Computed values

r2SCAN+DMFT at 600 K with a fixed double counting predicts that tetragonal Mo3Mn2C (I4/mmm) has a spectral weight on magnetic ions normalised to the total at the poorer edge of the DMFT energy gap, assigned 0 if there is no gap or a broad band sets it of 0.00 %. hybrid DFT (HSE06) predicts that orthorhombic Y5AsP3 (Cmcm) has a calculated bandgap of 0.0 eV. PBEsol+DMFT at 600 K with J = 0.79 eV and a fixed double counting, paramagnetic predicts that LaFe4Al8 (P1) (j: 0.79, double counting: fixed, kelvin: 600) has an energy gap from paramagnetic DMFT of 0.0 eV, a maximum persistent local moment μ_loc (one Cartesian component, paramagnetic DMFT) of 1.90 μB and a max. local √⟨m_z²⟩ (DMFT) of 2.40 μB. r2SCAN+rVV10 predicts that TlSe-type InGaTe2 (I4/mcm) has a bulk modulus B0 of 25 GPa. DFT (r2SCAN) gives tetragonal K2Na3B3 (P4/mmm) a cell volume per atom of 31 Å3/atom. r2SCAN+U gives rhombohedral BiFe2SbO6 (R3) a volumetric mass density of 6.95 g/cm^3 and an E_compound − E_competing phases of 65 meV/atom. r2SCAN+U predicts that cubic Ba3Fe3O6(AsO4) (P213) has a ΔHf of -2.2 eV per atom. r2SCAN+U predicts that FePdTeO6 (P312) has a maximum local magnetic moment of 3.55 μB, a saturation magnetization of 0.00 T and a min(E_non-FM) − EFM of -2 meV per magnetic atom. DFT (r2SCAN) gives rhombohedral Rb6Ti7Te14 (R3) a bulk modulus B0 of 30 GPa. r2SCAN+U gives MnGa3O6 (P-1) a calculated bandgap of 1.8 eV. r2SCAN+rVV10 gives Cu3GaTe4 (I-42m) a volumetric mass density of 6.24 g/cm^3, an E_compound − E_competing phases of 5 meV/atom, a cohesive energy (E_coh) of 3.37 eV per atom and a N(EF) of 0.61 per eV per atom. DFT (r2SCAN) predicts that orthorhombic La2Au3Sn (Pmm2) has a volumetric mass density of 10.86 g/cm^3, an E_compound − E_competing phases of 19 meV/atom, a cohesive energy (E_coh) of 4.45 eV per atom and a N(EF) of 0.55 per eV per atom. DFT (r2SCAN) gives Mn3Fe (R-3m) a maximum local magnetic moment of 3.39 μB, a saturation magnetization of 0.00 T, an absolute spin polarisation at the Fermi level of 0.00 % and a min(E_non-FM) − EFM of -107 meV per magnetic atom. r2SCAN+rVV10 gives triclinic BiGa4Mo4Sb3Se20 (P1) (non-spin-polarized) a volumetric mass density of 5.86 g/cm^3 and a cohesive energy (E_coh) of 3.71 eV per atom. r2SCAN+U+rVV10 predicts that orthorhombic CaMnGeO4 (Pnma) has a ΔHf of -2.5 eV per atom. r2SCAN+rVV10 gives ZrSbAs (Pnma) a ΔHf of -0.8 eV per atom. DFT (r2SCAN) gives triclinic ordered Sc1.5In1.5NOF10 (P-1) a net magnetic moment μ of 0.0 Bohr magnetons per atom. r2SCANh predicts that monoclinic Li2PoS3 (C2/c) has a ΔHf of -0.8 eV per atom. DFT (r2SCAN) gives tetragonal NiRhAs (P4/nmm) a shear modulus G of 72 GPa and an E of 193 GPa. r2SCAN+U gives monoclinic Ru2VO6 (P21/c) a cell volume per atom of 10 Å3/atom. r2SCAN+rVV10 predicts that LaHfNbO5 (Pbca) has a cell volume per atom of 13 Å3/atom. r2SCANh gives monoclinic Cd2(SeO3)(SeO4) (Cm) a calculated direct band gap of 3.78 eV, a calculated energy gap including spin-orbit interaction of 3.42 eV, a volumetric mass density of 4.73 g/cm^3 and an E_compound − E_competing phases of 65 meV/atom. r2SCAN+rVV10 gives monoclinic NiTi2Te5 (C2/m) a volumetric mass density of 6.20 g/cm^3, an E_compound − E_competing phases of 71 meV/atom, a cohesive energy (E_coh) of 4.02 eV per atom and a N(EF) of 0.38 per eV per atom. r2SCAN+rVV10 gives trigonal KMgAlIrO6 (P312) a cell volume per atom of 14 Å3/atom.